Computed values

NiSi [Pnma], B substituting for Ni in an off-center position by RPBE (remark: not checked against measurements) -> formation energy above that of the most favorable B site, at the Ni-rich extreme where the formation energy of a native defect falls to zero 2.59 eV, formation energy above that of the most favorable B site, at the Si-rich extreme where the formation energy of a native defect falls to zero 0.00 eV, formation energy relative to the most stable B site, at the midpoint of the chemical potential range 0.72 eV